Simulation summary

With HSE06, we obtain for the (110) facet of Al1 Ni2 Sc1 [Fm-3m] (t_film = 6.3 Å) a work function of 4.08 eV. With r²SCAN+rVV10, we obtain for the (11-20) facet of Ca1 Ge1 Zn1 [P63/mmc] (t_film = 4.2 Å) a work function of 3.29 eV. With PBEsol, we obtain for the (11-20) facet of Ca2 Ge1 Si1 Zn2 [P-6m2] (t_film = 4.2 Å) a work function of 3.34 eV. With PBEsol, we obtain for the (010) facet of Bi1 In1 Mg1 [Pnma] (t_film = 10.0 Å) a work function of 3.86 eV.